| Formula | Space group | Case | Functional | Mean electron mass [electron masses] |
|---|---|---|---|---|
| CdH2O2 | - | sheet | GGA-PBEsol | 0.43 |
| monoclinic Na2CO3 | C2/m, #12 | +3% (010) biaxial strain | GLLB-SC | 0.68 |